[DFT-r2SCAN] tetragonal Sc4AsS3 (space group No. 139): K_0 = 101 GPa
[r²SCAN+rVV10] orthorhombic ErGeH (space group No. 63): E_form = -0.83 eV per atom
[r²SCAN+rVV10] defect chalcopyrite MnGa2S4: maximum on-site magnetic moment = 4.18 μ_B, magnetic polarization J = 0.00 T, E(lowest non-FM order) − E(FM) = -8 meV per magnetic atom
[r²SCAN, for the best-conducting or the mean polarisation] Zr3N2 (space group R-3c) (remark: above a zero of ε1 at 2.02 eV that is too damped to count): lowest plasmon excitation energy (polarization-averaged or polarized along the best-conducting direction) = 13.64 eV
[Boltzmann equation in r²SCAN+rVV10] rhombohedral Ge2Te3 (space group No. 166), temperature: 300 (remark: relaxed again to a c axis 10% longer than its try's): mean relative phonon linewidth at 300 K (dispersion-corrected r2SCAN) = 3.1 %, off-diagonal share of the lattice thermal conductivity at 300 K from r2SCAN Boltzmann transport = 7.00 %
[DFT-r2SCAN] hexagonal CaZn5 (space group No. 191): r2SCAN electron-phonon resistivity at 300 K in the lowest-resistivity direction = 9.42 micro-ohm cm
[strained cells' levels (r²SCAN, without spin-orbit coupling)] rhombohedral BiInSe3 (space group No. 160): hole deformation potential Ξ_h = 2.8 eV
[DFT-r2SCAN] cubic Ru2FeSn (space group No. 225): G-modulus = 101 GPa, Young's modulus of elasticity = 263 GPa
[DFT-r2SCAN] trigonal NaGeIO6 (space group No. 149), (0001)-oriented surface (remark: may be polar): surface formation energy = 1.09 J m-2
[DFT-r2SCAN] MgZr3Zn4 (space group I4/mmm): λ⟨ω²⟩ (r2SCAN) = 66 meV², logarithmic average phonon frequency ω_log = 13.8 meV
[DFT-r2SCAN] trigonal Ba3O2Cl (space group No. 164), (01-12)-oriented surface: surface formation energy = 0.30 J m-2
[Eliashberg theory (on r²SCAN's linear response, with PBEsol's spin-orbit correction)] Ag2Au7 (space group P-31m): γ (r2SCAN, with SOC correction if any) = 6.97 mJ/(mol K²), anisotropic Eliashberg T_c (r2SCAN, with any spin-orbit correction) = 0.0 K, r2SCAN electron-phonon coupling constant λ including any spin-orbit correction = 0.22, r2SCAN superconducting transition temperature from isotropic Eliashberg theory including any spin-orbit correction = 0.0 K, λ⟨ω²⟩ = 22.7 meV², r2SCAN logarithmically averaged phonon energy ħω_log, with the spin-orbit coupling correction if any = 8.6 meV
[HSE06+D3] Zn5SeS4 (space group I-4m2): atomic volume = 19.8 Å^3/atom
[DFT-r2SCAN] monoclinic KLiTiF6 (space group No. 14): net spin moment = 0.00 Bohr magnetons per atom
[DFT-r2SCAN] MnP-type RhAs: G-modulus = 69 GPa, Young's modulus of elasticity = 182 GPa
[r²SCANh] triclinic FeVMoO7 (space group No. 2): calculated smallest valence-to-conduction band separation at the same k-point = 3.30 eV, calculated band gap including spin-orbit coupling = 3.28 eV, density = 3.68 g/cm3, energy above the convex hull of competing phases = -1 meV per atom
[DFT-r2SCAN] trigonal TmMn2O6 (space group No. 162): density = 6.36 g/cm3, energy above the convex hull of competing phases = 71 meV per atom, density of states at the Fermi level = 0.62 per eV per atom
[Eliashberg theory (on r²SCAN's linear response, with PBEsol's spin-orbit correction)] C15 LuNi2: γ (r2SCAN, with SOC correction if any) = 4.99 mJ/(mol K²), anisotropic Eliashberg T_c (r2SCAN, with any spin-orbit correction) = 0.0 K, r2SCAN electron-phonon coupling constant λ including any spin-orbit correction = 0.21, r2SCAN superconducting transition temperature from isotropic Eliashberg theory including any spin-orbit correction = 0.0 K, λ⟨ω²⟩ = 70.3 meV², r2SCAN logarithmically averaged phonon energy ħω_log, with the spin-orbit coupling correction if any = 14.6 meV
[DFT-r2SCAN] tetragonal Fe4CoB2P (space group No. 140), (112)-oriented surface: work function φ = 4.50 eV
[DFT-r2SCAN] Y4Ga3Ge (space group Pmm2): spin polarization of the current (negative for minority spin) = 35 %, ħω_p (minimum over directions) = 1.84 eV, maximum plasma frequency over all directions = 3.78 eV, resistivity–mean free path product = 25.2 10⁻¹⁶ Ω m², minimum ρλ over the transport axes = 14.6 10⁻¹⁶ Ω m², resistivity–mean free path product along the least favorable axis = 57.2 10⁻¹⁶ Ω m²
[r²SCAN+D4] rhombohedral AlSiSe (space group No. 166): density = 3.16 g/cm3, energy above the convex hull of competing phases = -21 meV per atom
[DFT-r2SCAN] monoclinic CaMg3GeN4 (space group No. 8): atomic volume = 12.8 Å^3/atom
[HSE06, on the structure from r²SCAN+U, of the electrons alone, at long wavelengths] monoclinic LiNi2H3P4O14 (space group No. 9): birefringence = 0.023, refractive index = 1.603
[DFT-r2SCAN] orthorhombic TiCuSi (space group No. 62): G-modulus = 84 GPa, Young's modulus of elasticity = 215 GPa
[r²SCAN+rVV10, from the Fermi surface] tetragonal CaPt3Ge (space group No. 129): average plasma frequency ω_p = 3.11 eV
[DFT-PBEsol] cubic LiCu2Ge (space group No. 225): net spin moment = 0.00 Bohr magnetons per atom
[DFT-r2SCAN] monoclinic Nd4Rh2Hg5 (space group No. 10): E_form = -0.62 eV per atom
[DFT-r2SCAN] GeO (space group P212121): E_form = -1.17 eV per atom; vs experiment: GeO (phase not stated): formation enthalpy -62.6 kcal/mol (298.15 K, brown form)
[r²SCAN+rVV10] hexagonal Ba2Cu6P3 (space group No. 187): E_form = -0.48 eV per atom
[r²SCAN+rVV10] tetragonal KInTe2 (space group No. 140): largest principal value of the r2SCAN BTE lattice thermal conductivity tensor at 300 K = 3.11 W m⁻¹ K⁻¹
[DFT-r2SCAN] rhombohedral Ba2CdTeO6 (space group No. 148), (0001)-oriented surface: surface formation energy = 1.08 J m-2
[DFT-HSE06] monoclinic Na2Zn2O3 (space group No. 14): calculated E_g = 2.70 eV